Crystal & Symmetry & Theory & Calculated band gap [eV] \\
\hline
orthorhombic Ge$_2$CTe$_6$ & C222, #21 & GGA-PBEsol & 0.00 \\